DFT results

With DFT (PBE), we obtain for Sr2TiRuO6 (I4/m) (-0.5% biaxial strain in the (100) plane) (remark: doubtful) a shortest distance from Sr to its first shell of neighbours of 2.740 Å and a longest distance from Sr to its first shell of neighbours of 2.819 Å. Calculations on monoclinic SrTiGeO5 (P21/c, #14) with DFT (PBEsol) yield a shortest distance from Sr to its first shell of neighbours of 2.440 Å and a longest distance from Sr to its first shell of neighbours of 2.617 Å.